Simulation summary

## hexagonal NaAgS (P63/mmc, #194)
DFT-HSE06 results
ΔH_f: -0.7 eV atom⁻¹

## hexagonal ScCu2 (P6/mmm, #191)
rSCAN results
remark: doubtful: it includes the strain energy of another functional's geometry
ΔH_f: -0.2 eV atom⁻¹

## orthorhombic Pb3MgS4 (Amm2, #38)
DFT (LDA) results
ΔH_f: -0.8 eV atom⁻¹

## trigonal Cd5HgSe3Te3 (P3m1, #156)
DFT-PBEsol results
ΔH_f: -0.4 eV atom⁻¹

## hexagonal ScGaAl (P-6m2, #187)
PET-OMAD-S (machine-learned potential) results
ΔH_f: -0.6 eV atom⁻¹

## monoclinic Sn2Ge3Si3 (Pm, #6)
DFT-HSE06 results
ΔH_f: 0.1 eV atom⁻¹

## tetragonal PdCuAsSe (P4/nmm, #129)
DFT-PBEsol results
ΔH_f: 0.0 eV atom⁻¹

## monoclinic Ba4Zn2Sb3P (Cm, #8)
DFT-PBEsol results
ΔH_f: -0.9 eV atom⁻¹

## hexagonal Cu5Si (P-62m, #189)
DFT-HSE06 results
ΔH_f: 0.0 eV atom⁻¹

## monoclinic SrGeSe2 (Cm, #8)
r2SCAN-L results
ΔH_f: -1.2 eV atom⁻¹

## BaSrGa (F-43m)
DFT-PBEsol results
ΔH_f: -0.2 eV atom⁻¹

## rhombohedral SrNiGe2 (R-3m, #166)
DFT-PBEsol results
ΔH_f: -0.6 eV atom⁻¹

## KNa2Au3Sb2 (R-3m)
DFT (LDA) results
ΔH_f: -0.4 eV atom⁻¹

## rhombohedral Cd3Zn2SeTe4 (R3m, #160)
DFT-r2SCAN results
ΔH_f: -0.6 eV atom⁻¹

## monoclinic CsGaTe2 (C2/c, #15)
DFT-HSE06 results
remark: doubtful: it includes the strain energy of another functional's geometry
ΔH_f: -0.8 eV atom⁻¹

## orthorhombic B2NP (Pmc21, #26)
DFT (LDA) results
ΔH_f: -0.6 eV atom⁻¹